With HSE06 on r²SCAN geometries, we obtain for a Ga atom (bonded to 4 O; 2.33 Å from the defect) at interstitial H (charge +1; as a hydroxyl; nearest metals Ga at 2.3 Å, Zn at 2.5 Å, Zn at 2.5 Å, In at 2.6 Å and Zn at 2.7 Å) in InGaZnO₄ (amorphous) (remark: such values missed their lab check; a learned potential made the glass) a quadrupole coupling C_Q of ⁷¹Ga of 13.8 MHz.